{"formula": "hexagonal In4Se3S", "sg": "P6_3mc", "case": "As replacing Se (site 3 of 3), 1-in-18 replacement", "xc": "r2SCAN+D3(BJ)", "remark": "doubtful", "net magnetic moment of the simulation cell (spin only) [Bohr magnetons]": 0.125, "maximum local spin moment [Bohr magnetons]": 0.041}